Relaxed structures from a DFT study of one Re atom on free-standing monolayer 1T-PtSe2 with one Pt vacancy

They can include metastable forms and reference structures, such as a clean host or a free molecule. Learned potentials proposed many of the starting structures, and made any amorphous part.

A slab (Pt15ReSe32, net moment 1 μB), relaxed in r2SCAN+rVV10:
48
Lattice="14.737 0 0 -7.3685 12.7626 0 0 0 17" pbc="T T F"
Se 2.153 1.057 6.762
Se 12.591 1.058 6.762
Se 5.557 1.043 6.888
Se 9.19 1.041 6.889
Se 7.372 4.176 6.925
Se 0.003 4.066 7.001
Se 3.673 4.229 7.024
Se 11.072 4.23 7.024
Se 0.004 10.538 6.997
Se -1.832 7.335 7.062
Se 1.839 7.335 7.062
Se -3.701 10.514 7.117
Se 3.708 10.513 7.119
Se 7.373 12.086 7.07
Se 5.589 7.601 7.313
Se 9.156 7.6 7.313
Pt 1.854 2.982 8.278
Pt 12.89 2.983 8.278
Pt 5.548 3.16 8.279
Pt 9.197 3.16 8.278
Pt 0.003 6.212 8.349
Pt -3.581 12.725 8.286
Pt 0.004 12.71 8.256
Pt 3.589 12.724 8.287
Pt 3.674 6.309 8.42
Pt 7.372 6.341 8.428
Pt 11.069 6.309 8.42
Pt -1.804 9.466 8.378
Pt 1.812 9.466 8.379
Pt -5.408 9.662 8.731
Pt 5.415 9.661 8.733
Re 7.373 11.794 9.314
Se 0.003 1.629 9.597
Se 3.746 2.066 9.618
Se 7.372 2.072 9.582
Se 10.998 2.066 9.619
Se 1.788 11.65 9.638
Se -1.78 11.65 9.637
Se -1.809 5.09 9.661
Se 1.815 5.089 9.661
Se 5.545 5.238 9.697
Se 9.199 5.237 9.696
Se 0.003 8.353 9.688
Se -3.538 8.374 9.803
Se 3.545 8.373 9.804
Se -5.051 11.727 10.043
Se 5.059 11.727 10.045
Se 7.373 9.458 10.238

A slab (Pt15ReSe32, net moment 1 μB), relaxed in r2SCAN+rVV10:
48
Lattice="14.737 0 0 -7.3685 12.7626 0 0 0 17" pbc="T T F"
Se 3.683 4.175 7.039
Se 11.061 4.176 7.039
Se -1.832 7.402 7.046
Se 1.839 7.402 7.046
Se 5.552 7.421 7.044
Se 9.192 7.421 7.044
Se 0.004 10.607 7.031
Se 5.5 1.026 7.057
Se 9.244 1.026 7.057
Se 1.897 1.074 7.056
Se 12.848 1.074 7.056
Se 0.004 4.215 7.11
Se 7.372 4.211 7.059
Re 7.372 10.534 7.142
Se -3.72 10.607 7.058
Se 3.727 10.607 7.058
Pt 5.527 3.145 8.388
Pt 9.217 3.145 8.388
Pt -1.833 3.175 8.447
Pt 1.84 3.175 8.447
Pt 3.681 6.332 8.359
Pt 7.372 6.335 8.387
Pt 11.064 6.332 8.359
Pt 0.004 6.355 8.404
Pt -1.841 9.534 8.363
Pt 1.848 9.534 8.364
Pt 5.511 9.516 8.431
Pt 9.233 9.516 8.431
Se 7.372 12.635 8.401
Pt -3.678 12.724 8.413
Pt 0.004 12.722 8.372
Pt 3.685 12.724 8.413
Se 3.696 2.09 9.741
Se 7.372 2.08 9.711
Se 11.048 2.09 9.741
Se -1.861 5.308 9.713
Se 1.869 5.307 9.713
Se 5.522 5.278 9.699
Se 9.222 5.278 9.699
Se 0.004 8.497 9.693
Se 7.372 8.458 9.734
Se -1.843 11.655 9.699
Se 1.85 11.655 9.699
Se -3.58 8.407 9.762
Se 3.587 8.407 9.762
Se -5.34 11.54 9.877
Se 5.348 11.54 9.877
Se 0.004 2.417 9.969

A slab (Pt15ReSe32, net moment 3 μB), relaxed in r2SCAN+rVV10:
48
Lattice="14.737 0 0 -7.3685 12.7626 0 0 0 17" pbc="T T F"
Se 12.873 0.519 6.774
Pt 12.468 2.828 6.858
Se 10.736 4.478 7.014
Se 9.267 1.028 7.27
Se 1.933 1.09 7.29
Se 7.296 4.23 7.301
Se 1.85 7.411 7.34
Se 5.529 7.415 7.342
Se 3.721 10.473 7.271
Se -3.718 10.604 7.349
Se 0.011 10.596 7.344
Se 5.524 1.032 7.356
Se -0.012 4.24 7.39
Se 3.712 4.209 7.35
Se -1.828 7.437 7.357
Se 9.184 7.483 7.36
Se 7.474 12.266 8.213
Pt 3.767 12.688 8.523
Pt 9.223 3.175 8.573
Pt 11.029 6.383 8.634
Pt 0.04 12.739 8.641
Pt 1.824 3.133 8.72
Pt 5.532 3.149 8.691
Pt 3.681 6.336 8.672
Pt 7.361 6.344 8.657
Pt -0.008 6.388 8.737
Pt 1.866 9.537 8.661
Pt 5.515 9.47 8.702
Pt 9.221 9.529 8.748
Pt -1.847 9.561 8.678
Pt -3.684 12.737 8.672
Re -1.757 3.414 9.198
Se 11.089 2.098 9.907
Se 5.558 11.61 9.875
Se 1.938 11.711 9.937
Se 3.692 2.081 10.036
Se 7.441 2.094 9.962
Se 1.839 5.278 10.018
Se 5.533 5.284 9.993
Se 9.214 5.265 9.95
Se 3.644 8.448 10.006
Se -3.648 8.495 10.03
Se 0.02 8.532 10.028
Se 7.367 8.468 10.009
Se -5.477 11.624 10.021
Se -1.826 11.693 9.99
Se -0.043 2.209 10.111
Se -1.883 5.54 10.225

A slab (Pt15ReSe32, net moment 5 μB), relaxed in r2SCAN+rVV10:
48
Lattice="14.737 0 0 -7.3685 12.7626 0 0 0 17" pbc="T T F"
Se 1.839 1.095 7.123
Se 12.845 1.096 7.121
Se 7.343 10.628 7.123
Se 5.497 1.078 7.174
Se 9.189 1.077 7.174
Se -0.026 4.273 7.178
Se 3.653 4.272 7.174
Se 7.342 4.273 7.165
Se 11.033 4.271 7.174
Se -1.866 7.465 7.18
Se 1.813 7.465 7.181
Se 5.498 7.469 7.174
Se 9.186 7.468 7.174
Se -3.711 10.654 7.178
Se -0.026 10.651 7.18
Se 3.658 10.654 7.178
Pt 3.657 0.018 8.501
Pt 7.343 0.018 8.501
Pt 11.028 0.019 8.501
Re 14.708 0.02 8.498
Pt 1.815 3.208 8.501
Pt 5.499 3.209 8.495
Pt 9.185 3.209 8.494
Pt 12.869 3.208 8.501
Pt -0.026 6.399 8.508
Pt 3.658 6.4 8.501
Pt 7.342 6.401 8.495
Pt 11.027 6.4 8.501
Pt -1.869 9.591 8.507
Pt 1.817 9.591 8.508
Pt 5.501 9.592 8.501
Pt 9.184 9.592 8.501
Se 3.658 2.146 9.823
Se 7.342 2.149 9.822
Se 11.026 2.146 9.824
Se -1.87 5.33 9.828
Se 1.818 5.331 9.829
Se 5.503 5.335 9.822
Se 9.182 5.335 9.822
Se -3.716 8.528 9.828
Se -0.026 8.527 9.837
Se 3.664 8.528 9.829
Se 7.342 8.527 9.823
Se -1.872 11.722 9.828
Se 1.821 11.722 9.829
Se -0.026 2.171 9.879
Se -5.532 11.705 9.876
Se 5.479 11.705 9.879

A slab (Pt15ReSe32, net moment 3 μB), relaxed in r2SCAN+rVV10:
48
Lattice="14.737 0 0 -7.3685 12.7626 0 0 0 17" pbc="T T F"
Se 12.276 0.744 6.791
Se 2.079 1.266 7.24
Pt 12.963 2.976 7.202
Se 10.955 4.339 7.179
Se 0.153 4.385 7.239
Se 9.106 0.993 7.331
Se 5.552 1.047 7.39
Se 3.739 4.244 7.403
Se 7.4 4.228 7.395
Se -1.814 7.394 7.388
Se 1.868 7.392 7.401
Se 9.233 7.436 7.434
Se 3.677 10.459 7.384
Se -3.702 10.58 7.37
Se -0.019 10.575 7.416
Se 5.583 7.452 7.461
Se -7.082 12.543 8.003
Pt 9.3 3.131 8.63
Pt 1.838 3.208 8.749
Pt 5.569 3.169 8.73
Pt -3.63 6.294 8.696
Pt 0.006 6.354 8.741
Pt -1.867 9.512 8.727
Pt 3.48 12.597 8.661
Pt -0.045 12.708 8.745
Pt -3.663 12.759 8.659
Pt 7.417 6.339 8.754
Pt 3.72 6.364 8.75
Pt -5.48 9.495 8.783
Pt 1.824 9.493 8.754
Pt 5.549 9.517 8.801
Re 13.28 1.064 9.034
Se -5.641 11.712 9.828
Se 7.436 2.097 10.03
Se 9.285 5.215 10.015
Se -1.916 11.638 10.05
Se 11.067 1.912 10.053
Se 3.709 2.099 10.055
Se 1.852 5.315 10.075
Se 5.566 5.286 10.073
Se -3.572 8.366 10.104
Se 3.594 8.426 10.132
Se -0.026 8.458 10.101
Se 7.404 8.498 10.059
Se 1.738 11.595 10.107
Se 5.308 11.652 10.117
Se -0.073 2.527 10.209
Se -1.797 5.445 10.167

A slab (Pt15ReSe32, net moment 3 μB), relaxed in r2SCAN+rVV10:
48
Lattice="14.737 0 0 -7.3685 12.7626 0 0 0 17" pbc="T T F"
Se 9.105 1.082 6.523
Se 12.901 1.052 6.647
Se 7.259 4.222 6.619
Se 11.013 4.185 6.569
Se -1.839 7.408 6.567
Se 1.835 7.402 6.584
Se 5.509 7.443 6.62
Se 9.131 7.461 6.615
Se -0.006 10.6 6.581
Se 3.728 10.623 6.555
Se 5.396 1.02 6.688
Se 3.571 4.14 6.728
Se -0.013 4.184 6.687
Se -3.708 10.584 6.718
Se 1.645 0.784 7.07
Pt 3.621 12.761 7.85
Pt 9.14 3.17 7.909
Pt 11.019 6.347 7.869
Pt -0.002 6.359 7.932
Pt 3.669 6.359 7.934
Pt 7.316 6.361 7.948
Pt -1.814 9.508 7.946
Pt 1.873 9.548 7.883
Pt 5.544 9.582 7.93
Pt -0.028 12.729 7.906
Pt 5.452 3.143 8.012
Pt 12.837 3.193 8.013
Pt 1.734 3.099 8.137
Pt 9.267 9.449 8.098
Pt -3.658 12.637 8.173
Re -0.259 0.789 8.536
Se 10.943 2.096 9.25
Se 9.182 5.305 9.234
Se 1.83 11.674 9.194
Se 5.46 11.765 9.185
Se 7.336 2.088 9.255
Se 5.49 5.302 9.297
Se -1.903 5.377 9.253
Se 1.838 5.365 9.31
Se -3.512 8.326 9.327
Se 0.046 8.466 9.253
Se 3.629 8.458 9.256
Se 7.325 8.51 9.263
Se -1.692 11.587 9.343
Se 3.644 2.061 9.439
Se -4.859 11.184 9.742
Se -0.219 2.728 9.821
Se -6.689 12.421 10.477

A slab (Pt15ReSe32, net moment 3 μB), relaxed in r2SCAN+rVV10:
48
Lattice="14.737 0 0 -7.3685 12.7626 0 0 0 17" pbc="T T F"
Se 5.503 1.032 6.221
Se 9.229 1.032 6.221
Se -0.002 4.212 6.249
Se 3.678 4.192 6.217
Se 7.366 4.19 6.207
Se 11.055 4.191 6.218
Se -1.857 7.426 6.151
Se 1.852 7.426 6.15
Se 5.568 7.426 6.178
Se 9.165 7.426 6.178
Se -3.777 10.62 6.215
Se -0.002 10.615 6.178
Se 3.773 10.62 6.215
Se 1.584 0.883 6.57
Se 13.148 0.883 6.571
Pt 7.366 6.329 7.525
Pt -0.002 6.385 7.494
Pt 3.701 6.369 7.489
Pt 11.032 6.368 7.489
Pt -1.873 9.553 7.485
Pt 1.869 9.553 7.485
Pt -0.002 12.723 7.534
Pt 5.519 3.147 7.556
Pt 9.213 3.147 7.556
Pt -1.826 3.189 7.626
Pt 1.821 3.19 7.625
Pt 5.571 9.514 7.572
Pt 9.161 9.514 7.573
Pt -3.715 12.712 7.598
Pt 3.711 12.712 7.598
Re -0.002 0.157 8.51
Se -1.859 5.375 8.843
Se 1.855 5.375 8.843
Se -3.641 8.451 8.839
Se -0.002 8.498 8.81
Se 3.637 8.452 8.839
Se -1.836 11.654 8.843
Se 1.831 11.654 8.843
Se 3.69 2.096 8.923
Se 7.366 2.085 8.873
Se 11.043 2.096 8.923
Se 5.517 5.293 8.851
Se 9.215 5.293 8.851
Se 7.366 8.449 8.865
Se -5.359 11.497 9.024
Se 5.356 11.498 9.024
Se -0.002 2.518 9.177
Se 7.366 12.681 10.85

A slab (Pt15ReSe32, net moment 1 μB), relaxed in r2SCAN+rVV10:
48
Lattice="14.737 0 0 -7.3685 12.7626 0 0 0 17" pbc="T T F"
Se 3.664 4.106 6.536
Se 7.366 4.114 6.523
Se 11.07 4.106 6.536
Se -1.848 7.39 6.459
Se 1.845 7.39 6.459
Se 5.579 7.377 6.454
Se 9.154 7.376 6.454
Se -0.002 10.575 6.51
Se 5.469 0.961 6.59
Se 9.264 0.961 6.59
Se -0.002 4.182 6.594
Se -3.771 10.591 6.553
Se 3.767 10.591 6.553
Se 1.661 0.892 6.847
Se 13.072 0.891 6.847
Pt 3.705 6.319 7.769
Pt 7.366 6.271 7.814
Pt 11.028 6.319 7.769
Pt -0.002 6.36 7.823
Pt -1.875 9.51 7.809
Pt 1.871 9.51 7.809
Pt 5.515 3.089 7.885
Pt 9.218 3.089 7.885
Pt 5.564 9.449 7.883
Pt 9.17 9.448 7.882
Pt -0.002 12.675 7.87
Pt 1.831 3.174 7.992
Pt 12.902 3.173 7.992
Pt -3.713 12.661 7.977
Pt 3.708 12.661 7.976
Re 7.367 12.426 8.379
Se 5.515 5.249 9.145
Se 9.218 5.249 9.145
Se -3.645 8.381 9.134
Se 3.641 8.382 9.134
Se -0.002 8.465 9.142
Se 7.366 2.04 9.21
Se -1.891 5.382 9.163
Se 1.888 5.383 9.164
Se 7.367 8.372 9.153
Se -1.827 11.595 9.195
Se 1.822 11.595 9.195
Se 3.68 2.061 9.284
Se 11.053 2.06 9.284
Se -5.371 11.361 9.388
Se 5.367 11.364 9.389
Se -0.002 2.899 9.654
Se 0.006 0.765 10.546

A slab (Pt15ReSe32, net moment 1 μB), relaxed in r2SCAN+rVV10:
48
Lattice="14.737 0 0 -7.3685 12.7626 0 0 0 17" pbc="T T F"
Se 1.852 1.073 7.123
Se 12.86 1.074 7.122
Se 7.357 10.607 7.122
Se 5.511 1.057 7.172
Se 9.203 1.057 7.172
Se -0.012 4.252 7.177
Se 3.667 4.25 7.172
Se 7.356 4.251 7.163
Se 11.046 4.251 7.172
Se -1.851 7.444 7.179
Se 1.828 7.444 7.179
Se 5.513 7.448 7.172
Se 9.201 7.448 7.172
Se -3.696 10.633 7.177
Se -0.012 10.63 7.179
Se 3.672 10.633 7.177
Pt 1.83 3.187 8.499
Pt 5.513 3.188 8.493
Pt 9.2 3.188 8.493
Pt 12.884 3.187 8.5
Pt -0.012 6.378 8.506
Pt 3.673 6.379 8.499
Pt 7.357 6.38 8.493
Pt 11.041 6.379 8.5
Pt -1.855 9.57 8.506
Pt 1.831 9.57 8.506
Pt 5.515 9.571 8.499
Pt 9.198 9.571 8.5
Pt -3.697 12.76 8.5
Pt -0.012 12.76 8.5
Pt 3.674 12.76 8.5
Re 7.355 12.759 8.5
Se 3.672 2.125 9.822
Se 7.357 2.127 9.82
Se 11.041 2.125 9.822
Se -1.856 5.31 9.827
Se 1.832 5.31 9.827
Se 5.517 5.314 9.82
Se 9.196 5.314 9.82
Se -3.702 8.507 9.827
Se -0.012 8.506 9.836
Se 3.678 8.507 9.827
Se 7.357 8.506 9.822
Se -1.858 11.701 9.827
Se 1.834 11.701 9.828
Se -0.012 2.15 9.877
Se -5.516 11.684 9.877
Se 5.492 11.683 9.878

A slab (Pt15ReSe32, net moment 1 μB), relaxed in r2SCAN+rVV10:
48
Lattice="14.737 0 0 -7.3685 12.7626 0 0 0 17" pbc="T T F"
Se 12.865 0.896 6.412
Se 3.736 10.383 6.587
Se 1.895 1.146 6.743
Se 1.836 7.349 6.747
Se 5.509 1.027 6.812
Se 9.254 1.107 6.81
Se 3.639 4.162 6.841
Se 7.388 4.164 6.847
Se 5.532 7.345 6.759
Se -1.852 7.401 6.837
Se 9.187 7.395 6.805
Se -3.731 10.592 6.762
Se 0.003 10.611 6.758
Se -0.07 4.207 6.918
Se 11.068 4.24 6.919
Se 7.392 12.28 7.525
Pt 3.779 12.668 7.886
Pt 12.87 2.832 7.969
Pt 1.875 9.519 8.024
Pt 3.67 6.313 8.111
Pt 7.368 6.311 8.136
Pt 5.513 9.444 8.063
Pt 9.212 9.489 8.138
Pt -1.855 9.563 8.102
Pt -3.728 12.73 8.094
Pt 0.03 12.739 8.097
Pt 5.511 3.13 8.159
Pt 1.773 3.165 8.227
Pt 9.233 3.194 8.236
Pt -0.02 6.36 8.175
Pt 11.051 6.377 8.197
Se 5.569 11.59 9.203
Se 1.976 11.677 9.303
Se 3.645 8.445 9.395
Se 0.039 8.549 9.432
Se 7.349 8.468 9.411
Se -5.556 11.606 9.366
Se -1.862 11.689 9.409
Se 3.657 2.062 9.492
Se 7.365 2.066 9.484
Se 1.819 5.299 9.497
Se 5.512 5.273 9.463
Se 9.211 5.326 9.534
Se -3.663 8.528 9.472
Se -0.162 2.196 9.672
Se 11.102 2.218 9.733
Se -1.832 5.704 9.873
Re -1.865 3.525 10.588

A slab (Pt15ReSe32, net moment 5 μB), relaxed in r2SCAN+rVV10:
48
Lattice="14.737 0 0 -7.3685 12.7626 0 0 0 17" pbc="T T F"
Se 3.663 4.106 6.534
Se 7.366 4.114 6.52
Se 11.069 4.106 6.534
Se -1.849 7.389 6.458
Se 1.844 7.389 6.458
Se 5.578 7.376 6.452
Se 9.154 7.376 6.453
Se -0.002 10.574 6.508
Se 5.47 0.96 6.586
Se 9.264 0.96 6.587
Se -0.003 4.182 6.593
Se -3.771 10.591 6.55
Se 3.766 10.591 6.55
Se 1.663 0.893 6.841
Se 13.071 0.893 6.845
Pt 3.704 6.319 7.768
Pt 7.366 6.27 7.812
Pt 11.028 6.319 7.768
Pt -0.002 6.359 7.822
Pt -1.875 9.51 7.808
Pt 1.87 9.51 7.807
Pt 5.515 3.089 7.882
Pt 9.217 3.089 7.882
Pt 5.562 9.447 7.88
Pt 9.169 9.448 7.88
Pt -0.002 12.674 7.868
Pt 1.831 3.173 7.989
Pt 12.901 3.174 7.99
Pt -3.713 12.661 7.972
Pt 3.708 12.661 7.974
Re 7.365 12.433 8.376
Se 5.514 5.248 9.143
Se 9.218 5.248 9.144
Se -3.645 8.381 9.133
Se 3.64 8.381 9.133
Se -0.002 8.465 9.141
Se 7.366 2.039 9.207
Se -1.892 5.382 9.163
Se 1.887 5.381 9.162
Se 7.366 8.372 9.151
Se -1.828 11.595 9.192
Se 1.823 11.595 9.192
Se 3.68 2.06 9.281
Se 11.052 2.06 9.282
Se -5.374 11.365 9.384
Se 5.367 11.362 9.386
Se -0.002 2.899 9.653
Se -0.005 0.766 10.547
